Calculated properties

The point defect Cl$_{\mathrm{As}}$ in gallium arsenide (charge +1, spin 1/2, about C3v symmetry, nucleus: As with 4 Ga at 2.44 to 2.45 Å, 10.19 Å from the atom with the most spin, mean of 3 alike) was studied in HSE06 (remark: this charge is never the stable one; the isotropic part lacks core polarization; in a test radical the isotropic part was over 25% off the all-electron value), where its ⁷⁵As A-tensor principal value closest to zero equals 11.6 MHz, its ⁷⁵As hyperfine principal component A$_{2}$ (ordered by magnitude) equals 11.9 MHz and its ⁷⁵As principal hyperfine coupling constant of largest magnitude equals 12.5 MHz.